{"formula": "Ca2Cu4Ga3Ge", "sg": "P-4m2, #115", "xc": "r2SCAN", "Ca 3d projected DOS at the Fermi level (states/eV per Ca atom)": 0.37, "Cu 3d projected DOS at the Fermi level (states/eV per Cu atom)": 0.11, "Ga 4s projected DOS at the Fermi level (states/eV per Ga atom)": 0.056, "Ga 4p projected DOS at the Fermi level (states/eV per Ga atom)": 0.52, "Ge 4s projected DOS at the Fermi level (states/eV per Ge atom)": 0.053, "Ge 4p projected DOS at the Fermi level (states/eV per Ge atom)": 0.27}
{"formula": "Mn2TaSe6", "sg": "C2/m, #12", "xc": "r²SCAN+rVV10", "second-order elastic constant C44 [GPa]": 27.6, "second-order elastic constant C55 [GPa]": 19.1, "second-order elastic constant C66 [GPa]": 24.0, "second-order elastic constant C15 [GPa]": 5.7, "second-order elastic constant C25 [GPa]": 4.5, "second-order elastic constant C35 [GPa]": 20.4}
{"formula": "Bi2SbAs", "sg": "R3m, #160", "xc": "r²SCAN+rVV10", "Bi 6s projected DOS at the Fermi level (states/eV per Bi atom)": 0.025, "Bi 6p projected DOS at the Fermi level (states/eV per Bi atom)": 0.095, "Sb 5s projected DOS at the Fermi level (states/eV per Sb atom)": 0.011, "Sb 5p projected DOS at the Fermi level (states/eV per Sb atom)": 0.17, "As 4s projected DOS at the Fermi level (states/eV per As atom)": 0.023, "As 4p projected DOS at the Fermi level (states/eV per As atom)": 0.17}
{"formula": "NdMoO4Br", "sg": "P-1", "xc": "HSE06", "remark": "4f levels left out", "calculated lowest direct bandgap [eV]": 3.41}